DFT results

BaAu2ZnIn(100) slab (I-4m2, No. 119), slab thickness = 6.7 Å by r2SCAN meta-GGA => γ_surf 0.72 J/m^2
Ta4CS5 (C2/m), (100) surface, 14.6 Å film by MS1 (remark: doubtful: it includes the strain energy of another functional's geometry) => γ_surf 0.18 J/m^2
RhNi3Al4(110) slab (P4/mmm, No. 123), slab thickness = 8.2 Å by r2SCAN meta-GGA => γ_surf 1.80 J/m^2
Nb2Te3(010) slab (C2/m, No. 12), slab thickness = 7.3 Å by DFT (PBEsol) => γ_surf 0.88 J/m^2
AgPbSeF(100) slab (P4/nmm, No. 129), slab thickness = 4.1 Å by MACE-MPA-0 (machine-learned potential) => γ_surf 0.26 J/m^2
Mg3Ru2PtSn3(10-10) slab (P-62m, No. 189), slab thickness = 6.5 Å by r2SCAN meta-GGA => γ_surf 1.27 J/m^2
Nb2Ni7(001) slab (C2/m, No. 12), slab thickness = 11.7 Å by r2SCAN+rVV10 => γ_surf 2.91 J/m^2
Rh2InSn(100) slab (I4/mmm, No. 139), slab thickness = 8.7 Å by WC => γ_surf 1.14 J/m^2